DFT results

DFT (LDA) predicts that Sc<sub>2</sub>CuNi<sub>5</sub>Ge (Cm) (remark: doubtful: it includes the strain energy of another functional's geometry) has a formation energy of -0.43 eV/atom.

PET-OMat-S (machine-learned potential) predicts that ordered Hf<sub>1.5</sub>Zr<sub>0.5</sub>Fe<sub>2</sub>Cu (P1) has a formation energy of -0.13 eV/atom.

MACE-MPA-0 (machine-learned potential) gives AgCu2 (P3112) a formation energy of 0.10 eV/atom.

TM gives NbIr<sub>3</sub> (P6<sub>3</sub>/mmc) (remark: doubtful: it includes the strain energy of another functional's geometry) a formation energy of -0.63 eV/atom.

DFT (PBEsol) predicts that YNi<sub>2</sub>Al<sub>2</sub> (I4/mmm) has a formation energy of -0.58 eV/atom.

DFT (r2SCAN) predicts that Na<sub>4</sub>CuAgCl<sub>6</sub> (Cmmm) has a formation energy of -1.55 eV/atom.

optB88-vdW gives LaRhGe (P6<sub>3</sub>/mmc) (remark: doubtful: it includes the strain energy of another functional's geometry) a formation energy of -0.82 eV/atom.

r2SCAN+D3(BJ) gives ordered Ga<sub>0.5</sub>Al<sub>0.5</sub>P<sub>0.25</sub>Sb<sub>0.25</sub>As<sub>0.5</sub> (Pm) a formation energy of -0.44 eV/atom.

r2SCAN+D3(BJ)-ATM+SOC gives SrMgPt2Si2 (P-3m1) (remark: doubtful: it includes the strain energy of another functional's geometry) a formation energy of -0.90 eV/atom.

BEEF-vdW gives HfV<sub>2</sub>SnS<sub>8</sub> (Pm) (remark: doubtful: it relaxed to a cell whose proportions differ from the given one's by over 8%) a formation energy of -0.91 eV/atom.

DFT (r2SCAN) gives Au<sub>9</sub>Cu (P2/m) a formation energy of 0.00 eV/atom.

BEEF-vdW predicts that MnSb2 (Pa-3) (remark: doubtful: it includes the strain energy of another functional's geometry) has a formation energy of 0.08 eV/atom.

DFT (r2SCAN) predicts that Fe5Pt (R-3m) (remark: not the ground state) has a formation energy of 0.44 eV/atom.

DFT (LDA) predicts that Ni<sub>3</sub>Ge (Pmmn) (remark: doubtful: it includes the strain energy of another functional's geometry) has a formation energy of -0.26 eV/atom. In experiments on Ni3Ge (Pm-3m), the formation enthalpy is -117 kJ/mol.

DFT (r2SCAN) predicts that TiNbO4 (Pmma) has a formation energy of -2.92 eV/atom.

DFT (r2SCAN) gives VCr<sub>3</sub>Fe<sub>10</sub> (Amm2) (remark: doubtful) a formation energy of 0.08 eV/atom.